Simulation summary

We ran DFT-r2SCAN on In_Sn (6-fold site) in Sn6V6Y in #191 (with 5.56% indium) and found that its lattice parameter along the a axis is 5.473 Å, its c is 9.245 Å, its average nearest-neighbor distance at the 6-coordinate dopant site is 2.803 Å and its ΔV_atom/V_atom is 0.138 %.
We ran DFT-r2SCAN on Br_S in HgCu2SiS2Te2 in #5 (sublattice concentration 1/8) and found that its lattice parameter along the a axis is 12.27 Å, its b is 5.962 Å, its c is 5.914 Å, its average nearest-neighbor distance at the 3-coordinate dopant site is 2.888 Å and its ΔV_atom/V_atom is 3.675 %.
We ran DFT-r2SCAN on ferrosoferric oxide in #63 (remark: not the ground state) and found that its lattice parameter along the a axis is 2.870 Å, its b is 9.678 Å and its c is 9.861 Å.
We ran DFT-r2SCAN on Ca_Ti in tetragonal strontium titanium oxide in #140 (sublattice concentration 1/8) and found that its lattice parameter along the a axis is 5.578 Å, its c is 7.979 Å, its average nearest-neighbor distance at the 6-coordinate dopant site is 2.180 Å and its ΔV_atom/V_atom is 4.159 %.
When Cl_O (site 4 of 4) in TiSrP2O8 in #15 (with 6.25% chlorine) is calculated with DFT-r2SCAN, the lattice parameter along the a axis is 16.83 Å, the b is 5.286 Å, the c is 8.373 Å, the average distance from the dopant site to its nearest neighbor is 2.033 Å and the ΔV_atom/V_atom is 4.886 %.
When sodium bismuthide in #165 is calculated with DFT-HSE06, the lattice parameter along the a axis is 9.413 Å, the c is 9.637 Å, the mass density is 3.745 g cm⁻³, the ⟨dNN⟩ is 3.186 Å and the separation of the closest pair of atoms is 3.149 Å. In experiments on Na3Bi (P63/mmc), the density is 3.7 g/cm³ (X-ray density).
When Sb_S in PdBaS2 in #63 (sublattice concentration 1/16) is calculated with DFT-r2SCAN, the lattice parameter along the a axis is 6.835 Å, the b is 10.81 Å, the c is 5.692 Å, the average nearest-neighbor distance at the 2-coordinate dopant site is 2.551 Å and the ΔV_atom/V_atom is 1.845 %.
When Al2CdTe4 in #111 is calculated with DFT-r2SCAN, the lattice parameter along the a axis is 6.003 Å and the c is 6.391 Å.
We ran DFT-r2SCAN on Al4InP2As3 in #8 and found that its lattice parameter along the a axis is 13.29 Å, its b is 4.018 Å and its c is 9.826 Å.
We ran DFT-r2SCAN on Nb_Ti in Sn4TaTi in #140 (sublattice concentration 1/4) and found that its lattice parameter along the a axis is 6.922 Å, its c is 11.31 Å, its average nearest-neighbor distance at the 10-coordinate dopant site is 2.979 Å and its ΔV_atom/V_atom is 0.090 %.
We ran DFT-r2SCAN on B substituting for N (next to 3 Hf and 3 Zr) in Hf2Zr2VN5 in R-3m (1 in 20) and found that its lattice parameter along the a axis is 3.218 Å, its c is 38.56 Å and its average nearest-neighbor distance at the 6-coordinate dopant site is 2.298 Å.
When W3NbS6Se2 in #187 is calculated with r2SCAN+rVV10, the lattice parameter along the a axis is 3.233 Å and the c is 25.22 Å.
We ran DFT-r2SCAN on Ni4Pt4CoFe in #99 and found that its lattice parameter along the a axis is 2.699 Å, its c is 17.59 Å, its mass density is 14.64 g cm⁻³, its ⟨dNN⟩ is 2.570 Å and its separation of the closest pair of atoms is 2.451 Å.
When P substituting for O (6-fold site) in Sr6ZrO8 in Fm-3m (12.5% P) is calculated with DFT-r2SCAN, the lattice parameter along the a axis is 10.51 Å, the average nearest-neighbor distance at the 6-coordinate dopant site is 2.763 Å and the ΔV_atom/V_atom is 10.71 %.
When Ge_Si in Al2SiO5 in #58 (sublattice concentration 1/4) is calculated with DFT-HSE06, the lattice parameter along the a axis is 7.827 Å, the b is 7.937 Å, the c is 5.581 Å, the average nearest-neighbor distance at the 4-coordinate dopant site is 1.735 Å and the ΔV_atom/V_atom is 1.460 %.
We ran DFT-r2SCAN on GaSc3Y2N6 in #12 and found that its lattice parameter along the a axis is 14.22 Å, its b is 3.267 Å, its c is 6.515 Å and its lattice parameter β (conventional cell) is 103.6 °.
We ran DFT-r2SCAN on In2V3HfC2 in #156 and found that its lattice parameter along the a axis is 3.089 Å and its c is 13.86 Å.
We ran r2SCAN+D3(BJ) on As_S (site 1 of 6) in MoWNbS6 in #156 (sublattice concentration 1/24) and found that its lattice parameter along the a axis is 3.222 Å, its c is 18.29 Å, its average nearest-neighbor distance at the 3-coordinate dopant site is 2.613 Å and its ΔV_atom/V_atom is 0.153 %.
When nickel carbodiimide in #63 is calculated with DFT-PBEsol, the lattice parameter along the a axis is 3.059 Å, the b is 5.258 Å and the c is 9.177 Å.
When Sn substituting for V in VWTaC3 in P3m1 (1 in 4) is calculated with DFT-r2SCAN, the lattice parameter along the a axis is 3.111 Å, the c is 7.564 Å, the average nearest-neighbor distance at the 6-coordinate dopant site is 2.219 Å and the ΔV_atom/V_atom is 3.860 %.
When zinc metasilicate in #72 is calculated with DFT-PBEsol, the lattice parameter along the a axis is 9.354 Å, the b is 10.91 Å and the c is 5.488 Å.
When Hf2GeSb in #194 is calculated with DFT-r2SCAN, the lattice parameter along the a axis is 3.933 Å and the c is 13.14 Å.
When Sb substituting for Sn in MgRuIrSn in F-43m (25% Sb) is calculated with DFT-r2SCAN, the lattice parameter along the a axis is 6.285 Å, the average nearest-neighbor distance at the 8-coordinate dopant site is 2.702 Å and the ΔV_atom/V_atom is -0.296 %.
When Mo_Mn in CdFe2Mn in #123 (sublattice concentration 1/8) is calculated with DFT-r2SCAN, the lattice parameter along the a axis is 3.857 Å, the c is 3.975 Å, the average nearest-neighbor distance at the 12-coordinate dopant site is 2.759 Å and the ΔV_atom/V_atom is 0.654 %.
When MnSb2Te4 in P-1 is calculated with DFT-PBEsol (remark: not the ground state), the lattice parameter along the a axis is 4.204 Å, the b is 7.222 Å and the c is 14.37 Å.
When BiPdCa in #216 is calculated with DFT-r2SCAN, the lattice parameter along the a axis is 6.761 Å, the mass density is 7.639 g cm⁻³, the ⟨dNN⟩ is 2.928 Å and the separation of the closest pair of atoms is 2.928 Å.
When In substituting for Tl in Li5Tl2 in R-3m (1 in 8) is calculated with DFT-r2SCAN, the lattice parameter along the a axis is 4.679 Å, the c is 20.25 Å, the average nearest-neighbor distance at the 14-coordinate dopant site is 3.064 Å and the ΔV_atom/V_atom is -0.153 %.
When Si_Ga (site 3 of 4) in Ga4In4P3As5 in #156 (sublattice concentration 1/12) is calculated with DFT-r2SCAN, the lattice parameter along the a axis is 4.102 Å, the c is 27.04 Å, the average nearest-neighbor distance at the 4-coordinate dopant site is 2.409 Å and the ΔV_atom/V_atom is 0.180 %.
We ran DFT-r2SCAN on PdBaGeSi2 in #107 and found that its lattice parameter along the a axis is 4.457 Å and its c is 10.40 Å.
When Cd substituting for Pt in Pt2Si3 in P63/mmc (1 in 12) is calculated with DFT-r2SCAN, the lattice parameter along the a axis is 3.944 Å, the c is 12.08 Å, the average nearest-neighbor distance at the 8-coordinate dopant site is 2.711 Å and the ΔV_atom/V_atom is 2.330 %.
We ran DFT-r2SCAN on Cr_V (6-fold site) in V9Ta4 in #166 (sublattice concentration 1/36) and found that its lattice parameter along the a axis is 4.969 Å, its c is 27.11 Å, its average nearest-neighbor distance at the 6-coordinate dopant site is 2.480 Å and its ΔV_atom/V_atom is -0.209 %.
We ran DFT-PBEsol on Ta_Zr in a sheet of TiZrSe2Te2 (sublattice concentration 1/12) and found that its lattice parameter along the a axis is 3.647 Å, its b is 6.338 Å, its geometric thickness (center to center of the outermost atoms) is 3.676 Å, its average nearest-neighbor distance at the 6-coordinate dopant site is 2.642 Å and its relative variation of the area per atom is -0.619 %.